Computed values

With a mean-field microkinetic model on r2SCAN+rVV10//rev-vdW-DF2 (worse than guessing on published processes), we obtain for the three-pulse thermal ALD process for CoSi with CoCl$_2$ first, SiCl$_4$ second and H$_2$ third on Co- and Si-co-terminated CoSi(100) (doses: 10 Pa for 2 s then 100 Pa for 10 s then 100 Pa for 10 s, with 5 s purges) (remark: this model missed its lab check; growth from the precursor alone may be false; some by-products' volatility is assumed; the slab's lower magnetic state isn't used; no growth of CoSi; that may be false, as this functional puts deposition too far uphill) a net Co loading per cycle at T = 100 °C of 0.00 atoms/nm² and a net Si loading per cycle at T = 100 °C of 0.00 atoms/nm².
Calculations on thermal ALD of CoSi$_2$ on Si-terminated CoSi$_2$(111) using Co(acac)2 followed by SiH$_3$Cl (doses: 10 Pa for 2 s then 100 Pa for 10 s, with 5 s purges, acac: acetylacetonate) with a mean-field microkinetic model on r2SCAN+rVV10//rev-vdW-DF2 (worse than guessing on published processes) (remark: this model missed its lab check; growth from the precursor alone may be false; the model has no sink for the precursor's carbon, so any that stays limits growth; the precursor may be bound too weakly, as this method favours another spin; saturation is unsure, as dense layers rebuild the surface; no growth of CoSi2, with solid C favoured; that may be false, as this functional puts deposition too far uphill) yield a net Co loading per cycle at T = 200 °C of 0.00 atoms/nm² and a net Si loading per cycle at T = 200 °C of 0.00 atoms/nm².